Computed values

Crystal & Space group & System & Theory & Remark & Result \\
\hline
ordered AlSb0.125As0.875 & F-43m & Ba incorporated on the Al sublattice (Ba_Al), ordered alloy, 16e site, CN = 4 (As), mean bond 2.48 Å & r2SCAN with HSE06 band edges & this method missed its lab check & (0/-1) level relative to the valence band maximum 0.82 eV; (0/-1) level's depth below the conduction band minimum 0.84 eV \\
anatase (TiO2) & - & vacant Ti site (Va_Ti), total magnetization (μB): 1 for q = -3, 0 for q = -4 & DD-r2SCAN & one charge is never the lowest (negative U) & (-3/-4) level relative to the valence band maximum 1.35 eV; (-3/-4) level's depth below the conduction band minimum 2.62 eV \\
YAG (Y3Al5O12) & Ia-3d & Be incorporated on the Al sublattice (Be_Al), Wyckoff position 24d, coordinated by 4 O at an average distance of 1.77 Å & DD-RSH-CAM & the carriers may be the host's own; a charge may not be stable; the host's gap may be too wide; this method missed its lab check & (+3/+2) level relative to the valence band maximum 1.72 eV; (+3/+2) level's depth below the conduction band minimum 6.36 eV; (+2/0) level relative to the valence band maximum 2.33 eV; (+2/0) level's depth below the conduction band minimum 5.75 eV \\
3C-SiC & F-43m & C-C pair (C_Si–C_Si), most stable configuration of each charge state & DD-r2SCAN & the pair may not be bound; not checked against measurements & (+1/0) level relative to the valence band maximum 0.44 eV; dε(+1/0)/dP, referenced to the VBM -23 meV/GPa; shift per unit pressure of the (+1/0) trap depth measured from the conduction band edge, EC − ET 22 meV/GPa \\